[DFT-r2SCAN] Y2WO6 (yttrium oxytungstate) in #19 (remark: signs depend on the cell's orientation): nonlinear optical coefficient d14 = -0.23 pm/V
[r2SCAN with spin–orbit coupling] BaSr2O3 in #71, p-type conduction: thermopower at 900 K for a doping level of 1e+18 cm⁻³ = 785 μV K⁻¹, thermopower at 900 K for a doping level of 1e+19 cm⁻³ = 587 μV K⁻¹, thermopower at 900 K for a doping level of 1e+20 cm⁻³ = 388 μV K⁻¹, thermopower at 900 K for a doping level of 1e+21 cm⁻³ = 184 μV K⁻¹
[DFT-r2SCAN] Ag2SiS3 in #9: ω_LO,max = 609 cm^-1
[HSE06 with spin–orbit coupling] Na2Mg(SeO4)2·2H2O in P-1, electrons: thermopower at 600 K for a doping level of 1e+18 cm⁻³ = -501 μV K⁻¹, thermopower at 600 K for a doping level of 1e+19 cm⁻³ = -305 μV K⁻¹, thermopower at 600 K for a doping level of 1e+20 cm⁻³ = -129 μV K⁻¹
[r2SCAN with spin–orbit coupling] KCd4As3 in R-3m, electrons (remark: The undoped crystal's own electrons and holes change the coefficient by 10 μV/K or more up to 10¹⁹ per cm³ at 300 K, up to 10¹⁹ at 600 K and up to 10¹⁹ at 900 K, and the second set's often at heavier doping and lower temperature too. Those values hang on the gap, and on giving electrons and holes the same relaxation time. r2SCAN usually makes a gap too narrow): thermopower at 600 K for a doping level of 1e+18 cm⁻³ = -86 μV K⁻¹, thermopower at 600 K for a doping level of 1e+19 cm⁻³ = -99 μV K⁻¹, thermopower at 600 K for a doping level of 1e+20 cm⁻³ = -46 μV K⁻¹
[DFT-r2SCAN] CoGa3 in P42/mnm, at 600 K: cubic-to-harmonic force ratio in percent at classical thermal displacements = 25, percentage contribution of four-phonon processes to the scattering of heat-carrying phonons = 24, coherence contribution to lattice thermal conductivity in percent = 35
[r2SCAN+U] Ba2CoGe2O7 in #113: rate of change of the top mode's frequency with pressure = 9.2 cm-1/GPa, Grueneisen coefficient of the highest-lying vibrational mode = 0.90, γ_min for phonon modes with ω ≥ 50 cm-1 = 0.14, K_0 = 83 GPa
[DFT-r2SCAN] LaWBO6 in #4: static dielectric constant = 13.7
[DFT-r2SCAN] TlSrVO4 in #19: highest phonon frequency ω_max = 893 cm^-1, highest longitudinal-optic mode frequency at the Brillouin zone centre = 893 cm^-1, DOS-weighted average phonon frequency ω_av = 307 cm^-1, Θ_D from the first moment of the phonon DOS = 588 K, largest frequency gap in the phonon band structure = 367 cm^-1, vibrational zero-point energy = 57.0 meV/atom
[r2SCAN with spin–orbit coupling] B2 ScRh in Pm-3m (remark: The undoped crystal's own electrons and holes change the coefficient by 10 μV/K or more up to 10²¹ per cm³ at 300 K, up to 10²¹ at 600 K and up to 10²¹ at 900 K, and the second set's often at heavier doping and lower temperature too. Those values, of which some even have their sign reversed, hang on the overlap, and on giving electrons and holes the same relaxation time): thermoelectric power of the undoped crystal at 300 K with density-of-states scattering = 7 μV K⁻¹, thermoelectric power of the undoped crystal at 600 K with density-of-states scattering = 15 μV K⁻¹, thermoelectric power of the undoped crystal at 900 K with density-of-states scattering = 21 μV K⁻¹
[DFT-r2SCAN] PtSnSi in R-3m: energy of the highest-frequency phonon mode = 45 meV
[r2SCAN and HSE06] CuS3O9 in Cc: maximum longitudinal piezoelectric stress coefficient = 0.18 C/m2, hydrostatic d coefficient magnitude = 0.3 pC/N, highest electromechanical coupling constant K² (thickness mode) = 1.1 %, maximum effective transverse piezoelectric coefficient e_31,f = 0.29 C/m2, energy harvesting figure of merit in the optimum orientation = 1.3 GPa
[r2SCAN and r2SCAN+rVV10] Sr2SnTe2S2 in P21/m (remark: has imaginary modes): ε_inf = 6.93, refraction index = 2.63, birefringence = 0.517, electronic zero-frequency reflectivity R(0) = 0.202, optical polarizability = 33.5 Å³ per formula unit, ω_LO,max = 361 cm^-1
[HSE06 with spin–orbit coupling] clausthalite (lead monoselenide), free carriers (electrons): thermopower at 600 K for a doping level of 1e+18 cm⁻³ = -88 μV K⁻¹, thermopower at 600 K for a doping level of 1e+19 cm⁻³ = -187 μV K⁻¹, thermopower at 600 K for a doping level of 1e+20 cm⁻³ = -93 μV K⁻¹
[r2SCAN with spin–orbit coupling] GeRuS in Pmn21, electrons (remark: The undoped crystal's own electrons and holes change the coefficient by 10 μV/K or more up to 10¹⁸ per cm³ at 600 K and up to 10¹⁹ at 900 K, and the second set's often at heavier doping and lower temperature too. Those values hang on the gap, and on giving electrons and holes the same relaxation time. r2SCAN usually makes a gap too narrow. HSE06 gives these bands a gap of 1.34 eV): thermopower at 600 K for a doping level of 1e+18 cm⁻³ = -634 μV K⁻¹, thermopower at 600 K for a doping level of 1e+19 cm⁻³ = -503 μV K⁻¹, thermopower at 600 K for a doping level of 1e+20 cm⁻³ = -311 μV K⁻¹, thermopower at 600 K for a doping level of 1e+21 cm⁻³ = -144 μV K⁻¹
[DFT-r2SCAN] Er2Si2O7 (erbium pyrosilicate) in #14, evaluated at temperature T = 300 K: frequency at which the normalised accumulated lattice thermal conductivity for 100 nm crystallites reaches 50% = 75 cm^-1, frequency at which the normalised accumulated lattice thermal conductivity for 100 nm crystallites reaches 90% = 236 cm^-1